| Compound | Symmetry | Case | Method | Remark | Result |
|---|---|---|---|---|---|
| monoclinic ZrO2 | P21/c | Ga on Zr's site next to La on Zr's site, charge -1, spin 1/2, about C1 symmetry, nucleus: Zr with 7 O at 2.03 to 2.37 Å, 2.14 Å from the atom with the most spin | DD-PBE0 on HSE06 geometries | this charge is never the stable one; the isotropic part is numerically unsure by about 3 MHz; the isotropic part lacks core polarization | isotropic hyperfine parameter a for zirconium-91 13.2 MHz |
| a free-standing (110) film of 4 cation layers cut from rutile (P42/mnm) SnO2 | - | 2×1 cell, with 2 × (O added as a peroxide) on each face per 43 Å² cell | PBEsol on r2SCAN+rVV10 geometries | not checked against measurements | γ_surf (mean of both faces, relative to the crystal and free O2 at 0 K) 1.62 J m⁻²; E − E(bulk P42/mnm rutile + free O2) at 0 K 544.7 meV per cation; reaction energy per O added to the bare film as a peroxide from O2 (negative if favourable) 0.654 eV; magnitude of the vacuum-level offset between the two faces 0.00 eV |
| a shorted capacitor of tetragonal (P4mm) PbTiO3 (001) between O-ended IrO2(110) electrodes | - | 11 cation planes thick, ending in TiO2, rutile IrO2 strained to fit the film, abrupt single-domain model | spin-polarized r2SCAN+rVV10 on geometries relaxed without spin | the same calculation in HSE06 missed its lab check; an electrode reconstructed; a band edge is near the Fermi level in r2SCAN+rVV10, so carriers may spill into the film | Φn (P pointing away from the interface) 1.80 eV; electron barrier Φe at the interface with positive bound polarization charge 1.31 eV; Φp (P pointing away from the interface) 0.20 eV; hole barrier height for polarization directed toward the interface 0.69 eV |
| bare CoSi2(111) slab whose topmost trilayer is Si–Co–Si | - | surface Si atom (bonded to 3 Co and Si, and to Si of the adsorbate; level with the adsorbate-free surface's top heavy atom) beside reacted SiI4 (split into I2Si (on Co and Si) and 2 × I (on Co and Si)), coverage 0.91 × 10¹⁴ cm⁻² | r2SCAN+rVV10 | other products may be lower | shortest Si–Co bond 2.21 Å; largest bond length d(Si–Co) 2.35 Å; Si–Si bond length 2.57 Å; Si–Si(adsorbate) bond length 2.36 Å |
| pristine Cu(111) | - | C atom (bonded to 2 H, N and C) of intact adsorbed HNEtMe, coverage 1.14 × 10¹⁴ cm⁻² | PBEsol ΔSCF on r2SCAN+rVV10 geometries | not checked against measurements; the hole is probably overscreened in this small cell | core-level C 1s binding-energy shift (relative to C bonded to 2 H, N and C in gaseous HNEtMe, after adding the adsorbate-free surface's work function) -0.57 eV |
| ordered Hf0.5Zr0.5O2 | #7 | (Si_Hf–Ga_Hf) defect complex, polar orthorhombic phase, Hf and Zr in alternate (001) planes, charge 0, spin 1/2, about C1 symmetry, nucleus: Si with 6 O at 1.74 to 1.91 Å, part of the defect, 1.74 Å from the atom with the most spin | r2SCAN on HSE06 geometries | a lower, rearranged state exists | Voronoi atomic spin population ρ -0.013 electrons |
| amorphous indium gallium zinc oxide with an atomic ratio of In:Ga:Zn = 2:1:1 | - | O atom (bonded to 2 In, 1 Ga and 1 Zn; 2.54 Å from the defect) at an O vacancy (charge 0; the missing O was bonded to 1 In and 2 Ga; nearest metals In at 1.6 Å, Ga at 1.7 Å, Ga at 2.2 Å, Zn at 3.4 Å and Zn at 3.5 Å) | DFT-r2SCAN | such values missed their lab check; a learned potential made the glass | ¹⁷O C_Q 2.36 MHz; asymmetry ηQ of the quadrupole coupling tensor 0.52 |
| cleavage of the Ge–Si bond by aqueous F⁻ in the GeH2(SiH3)-SiH3 cluster model of SiGe | - | +1 explicit H2O, [etchant] = 1 M, direct attack, no adduct formed | DLPNO-CCSD(T)/CBS//B3LYP-D4 plus ωB97M-V/SMD solvation | this method missed its lab check; with so few waters the separated reactants lie too high, so the etchant seems too reactive | Gibbs free energy of the reactant complex relative to the separated reactants at 25 °C 29.9 kJ mol⁻¹; Gibbs energy of the first transition state relative to the separated reactants (Ge-F forms, Ge-O forms and Ge-Si breaks, 25 °C) 138.9 kJ/mol; ΔG(separated reactants → intermediate) at 25 °C, with the bond cleaved and a new substituent on the central atom 137.1 kJ mol⁻¹; TS2 free energy referenced to the free reactants (H-transfer step, T = 25 °C) 153.7 kJ mol⁻¹; ΔG of the product complex vs. separated reactants (25 °C) 49.1 kJ mol⁻¹ |